Within DD-PBE0 on HSE06 geometries, a vacancy of In next to a vacancy of O in bixbyite In2O3 [Ia-3] (charge 0, spin 1/2, on the In site with 6 O at a mean 2.19 Å, about C1 symmetry, nucleus: In with 6 O at 2.13 to 2.25 Å, 2.25 Å from the atom with the most spin) (remark: this charge is never the stable one; the isotropic part lacks core polarization) is found to have an A_iso(¹¹⁵In) of -64.8 MHz and an anisotropic ¹¹⁵In hyperfine interaction constant b (A∥ = a + 2b) of -2.39 MHz.